ZnNi2F6 (space group P-31m) by r2SCAN+rVV10 -> shear modulus 44 GPa, Young's modulus 118 GPa
defect chalcopyrite mercury gallium telluride by DFT-r2SCAN -> shear modulus 18 GPa, Young's modulus 45 GPa
Ni2BeSi (space group Fm-3m) by DFT-r2SCAN -> shear modulus 80 GPa, Young's modulus 215 GPa
ZrIr3B (space group Pm-3m) by DFT-r2SCAN -> shear modulus 105 GPa, Young's modulus 280 GPa
Tl2GeTe4 (space group I222) by r2SCAN+rVV10 -> shear modulus 12 GPa, Young's modulus 29 GPa
cesium aluminate (CsAlO2) (space group Fd-3m) by DFT-r2SCAN -> shear modulus 53 GPa, Young's modulus 135 GPa
KAl(CO3)2 (space group R-3c) by DFT-r2SCAN -> shear modulus 39 GPa, Young's modulus 98 GPa
La2NiCu3 (space group Pmm2) by DFT-r2SCAN -> shear modulus 12 GPa, Young's modulus 35 GPa
MnAl3O6 (space group P1) by r2SCAN+U -> shear modulus 125 GPa, Young's modulus 317 GPa
EuY3S4 (space group Pmmm) by DFT-r2SCAN -> shear modulus 49 GPa, Young's modulus 124 GPa
CeWFeB6 (space group Imm2) by DFT-r2SCAN -> shear modulus 180 GPa, Young's modulus 427 GPa
TiFeBN (space group Cmcm) by DFT-r2SCAN -> shear modulus 194 GPa, Young's modulus 473 GPa
antifluorite rubidium selenide (space group Fm-3m) by r2SCAN+rVV10 -> shear modulus 7 GPa, Young's modulus 17 GPa
SrBeO2 (space group C2/c), no spin by DFT-r2SCAN -> shear modulus 30 GPa, Young's modulus 83 GPa
RbMn3O6 (space group Cmcm) by r2SCAN+rVV10 -> shear modulus 29 GPa, Young's modulus 77 GPa
uranyl chloride (UO2Cl2) (space group Pnma) by DFT-r2SCAN -> shear modulus 17 GPa, Young's modulus 43 GPa